Calculated properties

| Compound | Symmetry | System | Theory | Mean outward shift of the defect site's first shell of neighbours [Å] | Largest shift of a host atom [Å] |
|---|---|---|---|---|---|
| B2 AlPt | - | neutral Al-on-Pt antisite defect (AlPt), 32-atom cell | GGA-PBEsol | 0.088 | 0.185 |
| Li2FeCl4 | Cmmm | neutral Li vacancy, 28-atom cell | GGA-PBEsol | 0.037 | 0.143 |
| CdPbTe2 | R-3m, #166 | neutral vacant Cd site (VCd), 28-atom cell | GGA-PBE | 0.091 | 0.112 |
| Ru2YSi2 | I4/mmm, #139 | neutral vacant Ru site (VRu), 25-atom cell | r²SCAN | -0.093 | 0.106 |